Computed values

Task: estimate the r²SCAN+rVV10 result for AgAuS [#11].
Answer: electron density of states mass 0.20 m_e, effective density of conduction states at 300 K 2.2e+18 per cm³, distance to the next conduction band 1.29 eV, hole mass 0.30 m_e, hole density of states mass 0.58 m_e and effective density of valence states at 300 K 1.1e+19 per cm³

Task: estimate the r²SCAN+rVV10 result for Cs3Ta2Ni3S8 [C2].
Answer: electron density of states mass 5.3 m_e, effective density of conduction states at 300 K 3e+20 per cm³, distance to the next conduction band of its spin 0.09 eV, distance to the conduction bottom of the other spin 1.47 eV, hole mass 8.8 m_e and hole density of states mass 5.1 m_e

Task: estimate the r²SCAN+rVV10 result for C₁₂H₁₇NO₇ [#5].
Answer: electron density of states mass 6.6 m_e, effective density of conduction states at 300 K 4.3e+20 per cm³, distance to the next conduction band 0.01 eV, hole density of states mass 14 m_e, effective density of valence states at 300 K 1.3e+21 per cm³ and distance to the next valence band 0.01 eV

Task: estimate the r2SCAN result for Gd₂O₅Si [#15].
Answer: electron density of states mass 20 m_e, effective density of conduction states at 300 K 2.3e+21 per cm³, distance to the next conduction band of its spin 0.00 eV, hole mass 4.6 m_e, hole density of states mass 7.5 m_e and effective density of valence states at 300 K 5.1e+20 per cm³